DFT results

According to r2SCAN ΔSCF on r2SCAN+rVV10 geometries, a surface In atom (bonded to 6 O; 1.2 Å below the surface's top heavy atom; one of 10 alike) of hydroxyl-terminated bixbyite In2O3(111) with 3.4 bridging OH groups per square nanometer (remark: its calibration, in a metal, may not carry over) has a binding energy Eb of the indium 3d5/2 level with respect to the vacuum level on a scale anchored to one measured peak of 448.66 eV. At the PBEsol ΔSCF on r2SCAN+rVV10 geometries level, an In atom (in CH3In; bonded to C, and to 3 Ir of the surface) of reacted InMe3 (split into CH3In (on Ir) and 2 × CH3 (on Ir)) on Ir(111)-(2×2)-O (θ = 1/4, fcc sites) (coverage 0.98 per nm²) (remark: its lab check passed, but had no case like this; its calibration, in a metal, may not carry over; other products may be lower) shows an EB(In 3d5/2) (EF = 0, calibrated to one experimental line) of 444.16 eV.